## V2NiRh in I4/mmm
DFT (r2SCAN) results
absorption cross section per unit volume of a small sphere in water from 400 to 700 nm: 9.1 μm²/μm³
absorption cross section per unit volume of a small sphere in water from 700 to 1350 nm: 3.1 μm²/μm³

## MgAg4Ga3 in C2/m
DFT (r2SCAN) results
absorption cross section per unit volume of a small sphere in water from 400 to 700 nm: 13 μm²/μm³
absorption cross section per unit volume of a small sphere in water from 700 to 1350 nm: 1.7 μm²/μm³